DFT results

According to ωB97X-D3(BJ), the product-side complex on the gas-phase ligand-exchange pathway from MoH(O)₂Br + SiH₄ to MoH₂(O)₂ + SiH₃Br (2S+1 = 1) has a Mo-Br internuclear distance for the bond broken in going from reactants to products of 2.75 Å, a MBO of the Mo–Br bond that breaks in the reaction of 0.45, a Si-H internuclear distance for the bond broken in going from reactants to products of 2.62 Å, a MBO of the Si–H bond that breaks in the reaction of 0.03, a Mo-H internuclear distance for the bond formed in going from reactants to products of 1.72 Å and a Mayer bond order (MBO) of the Mo–H bond created during the reaction of 0.88. According to ωB97X-D3(BJ), the transition state of the gas-phase insertion MoO2Br2 + SiHCl → MoO2(SiHBrCl)Br (singlet path, step 2 of 2) has a Mo-Br internuclear distance for the bond broken in going from reactants to products of 2.98 Å, a MBO of the Mo–Br bond that breaks in the reaction of 0.30, a Mo-Si internuclear distance for the bond formed in going from reactants to products of 2.50 Å, a Mayer bond order (MBO) of the Mo–Si bond created during the reaction of 0.87, a Si-Br internuclear distance for the bond formed in going from reactants to products of 2.25 Å and a Mayer bond order (MBO) of the Si–Br bond created during the reaction of 1.00.